First-principles data

Task: estimate the r²SCAN result for Bi2Pt3Se2 (No. 199).
Answer: shear modulus 15 GPa and elastic modulus (E) 41 GPa

Task: estimate the r2SCAN+rVV10 result for CrS3Si (No. 148).
Answer: exfoliation energy 20.0 meV/Å²